abstraction MoCl₅(g) + SiH₃(g) → MoCl₄(g) + SiH₃Cl(g) by collision theory for hard spheres 5 Å across (remark: not checked against measurements; no saddle was found, and the real rate may be far lower) → upper limit to log₁₀ k at 100 °C (high-pressure limit, k in cm³ molecule⁻¹ s⁻¹) -9.4, upper limit to log₁₀ k at 200 °C (high-pressure limit, k in cm³ molecule⁻¹ s⁻¹) -9.3, upper limit to log₁₀ k at 300 °C (high-pressure limit, k in cm³ molecule⁻¹ s⁻¹) -9.3, upper limit to log₁₀ k at 400 °C (high-pressure limit, k in cm³ molecule⁻¹ s⁻¹) -9.3